Simulation summary

formula & space group & case & method & remark & result \\
\hline
clean Si(001)-2×1 & - & band of the symmetric Si-Cl stretch of Cl bonded to Si (mixed with the motion of the slab's own bonds; Ge-Si stretch of Si bonded to three Cl and Ge; the lower in wavenumber of 2 such; one mode per cell) at the reacting site after the step SiHCl3(g) → SiCl3* + H* (at the two atoms of one dimer (bare Si and bare Ge)), 2.4 nm² cell & GGA-PBEsol & the product may have lower forms; less sure, as it couples to atoms that were held & harmonic wavenumber 301 1/cm \\
α-quartz SiO2(10-10) with 7.6 vicinal silanols per nm² & - & band of the Si-O stretch of OH bonded to Si (the lower in wavenumber of 2 such; 3 modes per cell) at the reacting site before the step O-H* + HfCl4 → O-HfCl3* + HCl, slab model with a cell area of 1.3 nm² & GGA-PBEsol & such values missed their lab check in r2SCAN+rVV10 & intensity-weighted average harmonic wavenumber 894 1/cm \\
alpha-quartz GeO2 & P3121 & F on O's site next to interstitial H, charge 0, C1 symmetry, local vibrational mode: the highest of 3, mainly a stretch of Ge-H & RPBE at r2SCAN's lattice & - & harmonic wavenumber 2294 1/cm \\
clean Ru(0001) surface & - & band of the symmetric Ru-Al stretch of Al bonded to C, O and three Ru (mixed with the skeletal bend at Al bonded to C, O and three Ru; motion of the slab's own bonds; one mode per cell) at the reacting site after the step AlMe2(OiPr) → AlMe(OiPr)* + Me*, slab model with a cell area of 1.0 nm² & GGA-PBEsol & such values missed their lab check in r2SCAN+rVV10; the product may have lower forms & harmonic wavenumber 293 1/cm \\
clean Mo(110) surface & - & band of the antisymmetric C-H stretch of CH2 bonded to C and three Mo (one mode per cell) at the reacting site before the step Et* + H* → C2H6 (earlier: C2H6 dissociates at a bond to H), slab model with a cell area of 1.1 nm² & GGA-PBEsol & such values missed their lab check in r2SCAN+rVV10 & harmonic wavenumber 2541 1/cm \\
amorphous InGaZnO4 surface model (OH coverage = 6.9 nm⁻²) & - & band of the O-H stretch of weakly hydrogen-bonded OH bonded to Ga and In (one mode per cell) at the reacting site before the step O-Si(SiCl3)Cl2* + H2O → O-Si(SiCl3)Cl(OH)* + HCl (earlier: Si2Cl6 binds at O-H and loses Cl as HCl; SiCl3 = trichlorosilyl), slab model with a cell area of 1.2 nm² & GGA-PBEsol & such values missed their lab check in r2SCAN+rVV10; one small patch, and a learned potential made the glass & harmonic wavenumber 3535 1/cm \\
clean Rh(111) surface & - & band of the rock of CH2 bonded to C and Zn (one mode per cell) at the reacting site after the step ZnEt2 → ZnEt* + Et*, slab model with a cell area of 1.0 nm² & rev-vdW-DF2 & such values missed their lab check in r2SCAN+rVV10; the product may have lower forms & harmonic wavenumber 603 1/cm \\
hydroxylated (0001) surface of α-Al2O3 at a bridging OH coverage of 15.3 nm⁻² & - & gain peak (mostly the O-H stretch of hydrogen-bonded OH bonded to two Al) in the infrared difference spectrum (after less before, reacting groups only, field normal to the surface, 20 cm-1 line width) of the step O-SiMe3* + Al2Me6 → O-Al2Me5* + SiMe4 (earlier: SiMe3(NMe2) binds at O-H and loses NMe2 as HNMe2), slab model with a cell area of 1.4 nm² & r2SCAN+rVV10 & such values missed their lab check in r2SCAN+rVV10; the product may have lower forms & harmonic wavenumber 3619 1/cm \\